Q: What does rev-vdW-DF2 give for the reaction Ru(CH3C(O)CC(CH3)O)(acac)2* → Ru(acac)2* + CH3C(O)CC(CH3)O* on Al-terminated RuAl(100) (acac: acetylacetonate) (remark: this method missed its lab check; close to its periodic image, so may depend on the cell's size)?
A: The intrinsic activation energy of the surface step, from the adsorbed reactant is 0.92 eV.

Task: estimate the RPBE//rev-vdW-DF2 result for CHCO* → CHC* + O* on Pt(111).
Answer: intrinsic activation energy of the surface step, from the adsorbed reactant 3.20 eV

Task: estimate the r²SCAN+rVV10//rev-vdW-DF2 result for the TaN(101̄1) surface reaction CH₂CH* → CH₂C* + H* (ε phase, N-terminated slab) (remark: the same calculation in rev-vdW-DF2 missed its lab check).
Answer: intrinsic activation energy of the surface step, from the adsorbed reactant 1.13 eV

Q: What does RPBE//rev-vdW-DF2 give for the dissociation of adsorbed CH₃CH₂OH into adsorbed CH₃CHOH and H on Cl-precovered Rh(111) (6.0 Cl atoms per nm²) (lateral cell area: 1.01 nm²)?
A: The intrinsic activation energy of the surface step, from the adsorbed reactant is 1.14 eV, the transition-state energy relative to the separately adsorbed products is 0.44 eV and the ΔETS relative to the clean surface (gas-phase reference for both) is 0.36 eV.